First-principles data

| compound | space group | method | absorption cross section per particle volume (C_abs/V) for a small sphere immersed in water, 400 to 700 nm [μm²/μm³] | absorption cross section per particle volume (C_abs/V) for a small sphere immersed in water, 700 to 1350 nm [μm²/μm³] |
|---|---|---|---|---|
| Zn4Pt3PdLa2 | P-4m2 | r2SCAN | 21 | 5.2 |
| La3NiSn3Ge2 | P-62m | r2SCAN | 13 | 5.5 |
| Cu4CsSe3 | P4/mmm | r2SCAN | 5.8 | 5.8 |
| Ga3Ag4MgLa2 | P-4m2 | r2SCAN | 25 | 6.2 |
| PdRuTa2 | P4/mmm | r2SCAN | 12 | 4.0 |
| Ni2Fe | I41/amd | r2SCAN | 12 | 4.6 |
| Ca3Ge2Si2 | Immm | r2SCAN | 10 | 13 |
| In4AuPt3Ba2 | P-4m2 | r2SCAN | 27 | 5.2 |
| IrMg3Sr | P4/nmm | r2SCAN | 17 | 14 |
| Sn6IrSr2 | Amm2 | r2SCAN | 21 | 5.8 |
| SnIrRhLaP | P4/nmm | r2SCAN | 15 | 6.3 |
| ZrScLa2O | P4/mmm | r2SCAN | 18 | 4.3 |